First-principles data

| formula | symmetry | functional | ΔE<sub>f</sub> [eV per atom] |
|---|---|---|---|
| orthorhombic zinc germanium nitride | Pna2<sub>1</sub>, No. 33 | HSE06 hybrid DFT | -0.26 |